| compound | case | functional | remark | shortest bond from adsorbate C to surface Si [Å] |
|---|---|---|---|---|
| COS on an initially clean (010) face of NiSi, orthorhombic Pnma cell, shortest axis b | coverage 0.89 per nm², intact | vdW-DF2 | the thin slab distorts; the surface is metastable, as it has a lower form | 1.91 |